DFT results

When holes in the valence band of cubic CdO<sub>2</sub> (Pa-3) is calculated with r2SCAN with spin–orbit coupling, the Seebeck coefficient at 900 K (doping 1e+18 per cm³) is 804 μV/K, the Seebeck coefficient at 900 K (doping 1e+19 per cm³) is 606 μV/K, the Seebeck coefficient at 900 K (doping 1e+20 per cm³) is 409 μV/K and the Seebeck coefficient at 900 K (doping 1e+21 per cm³) is 225 μV/K.
We ran r2SCAN with spin–orbit coupling on electron carriers in rubidium gold fluoride (RbAuF<sub>4</sub>) (I4/mcm) (remark: The electrons are so heavy that they may hop rather than move in bands, which the calculation assumes) and found that its Seebeck coefficient at 900 K (doping 1e+18 per cm³) is -810 μV/K, its Seebeck coefficient at 900 K (doping 1e+19 per cm³) is -612 μV/K, its Seebeck coefficient at 900 K (doping 1e+20 per cm³) is -413 μV/K and its Seebeck coefficient at 900 K (doping 1e+21 per cm³) is -212 μV/K.
When holes in the valence band of potassium lithium oxide (KLiO) (Cmce) is calculated with r2SCAN with spin–orbit coupling, the Seebeck coefficient at 900 K (doping 1e+18 per cm³) is 886 μV/K, the Seebeck coefficient at 900 K (doping 1e+19 per cm³) is 687 μV/K, the Seebeck coefficient at 900 K (doping 1e+20 per cm³) is 489 μV/K and the Seebeck coefficient at 900 K (doping 1e+21 per cm³) is 289 μV/K.
When holes in the valence band of zirconium sulfide (ZrS<sub>2</sub>) (P6<sub>3</sub>mc) is calculated with HSE06 with spin–orbit coupling, the Seebeck coefficient at 900 K (doping 1e+18 per cm³) is 708 μV/K, the Seebeck coefficient at 900 K (doping 1e+19 per cm³) is 510 μV/K, the Seebeck coefficient at 900 K (doping 1e+20 per cm³) is 314 μV/K and the Seebeck coefficient at 900 K (doping 1e+21 per cm³) is 138 μV/K.